Calculated properties

(172) Sn₂IF₃ surface (Cmcm, No. 63), top layer Sn₀.₅I₀.₅ (out of Sn₂IF₃), then Sn₁.₅I₀.₅F₃ (out of Sn₂IF₃) and Sn₂IF₃ by r2SCAN => outward relaxation of surface Sn atoms relative to the slab center -0.07 Å, outward relaxation of surface I atoms relative to the slab center 0.06 Å
SrB2S4 (R-3), (0001) surface, ending in Sr over 3 S by r2SCAN => outward relaxation of surface Sr atoms relative to the slab center -1.83 Å
(101) orthorhombic dicalcium germanide surface, top layer CaGe, then Ca by r2SCAN => outward relaxation of surface Ca atoms relative to the slab center 0.14 Å, outward relaxation of surface Ge atoms relative to the slab center -0.25 Å
(110) Rb₃AuPb₄ surface (Pmmn, No. 59), top layer half a plane of Rb, then Rb and Pb by r2SCAN => outward relaxation of surface Rb atoms relative to the slab center -0.36 Å
Ca5MgIn4 (P4/mmm), (110) surface, ending in Ca5MgIn4 over Ca5MgIn4 by r2SCAN => outward relaxation of surface Mg atoms relative to the slab center -0.31 Å, outward relaxation of surface In atoms relative to the slab center -0.12 Å
(112̄0) Gd₃CdAlS₇ surface (P6₃, No. 173), top layer Gd, then GdS₃, S, Gd and S by r2SCAN => outward relaxation of surface Gd atoms relative to the slab center -0.49 Å
(110) SrCaAuBi surface (F4̄3m, No. 216), top layer SrCaAuBi, then SrCaAuBi by r²SCAN+rVV10 => outward relaxation of surface Sr atoms relative to the slab center 0.11 Å, outward relaxation of surface Ca atoms relative to the slab center -0.18 Å, outward relaxation of surface Au atoms relative to the slab center -0.29 Å, outward relaxation of surface Bi atoms relative to the slab center 0.17 Å
(112) Sc₂Ni₃Pt₃ surface (Pmmm, No. 47), top layer Sc₂Ni₃Pt₃, then Sc₂Ni₃Pt₃ by r2SCAN => outward relaxation of surface Pt atoms relative to the slab center -0.04 Å, outward relaxation of surface Sc atoms relative to the slab center 0.10 Å, outward relaxation of surface Ni atoms relative to the slab center -0.11 Å
(101̄) SrMo₃O₆(PO₄)₂ surface (P2₁/m, No. 11), top layer O, then MoO₃ by r²SCAN+U => outward relaxation of surface O atoms relative to the slab center 0.18 Å
(001) YCo₂In surface (Pmma, No. 51), top layer In, then Y by r2SCAN => outward relaxation of surface In atoms relative to the slab center -0.06 Å
Ca2PdPtZn (Imm2), (110) surface, ending in half a plane of Zn over Ca by r2SCAN => outward relaxation of surface Zn atoms relative to the slab center -0.20 Å
PbTiO₃ (PTO) (P2₁/m, No. 11), (100) facet, top layer Pb, then O by r2SCAN => outward relaxation of surface Pb atoms relative to the slab center -0.18 Å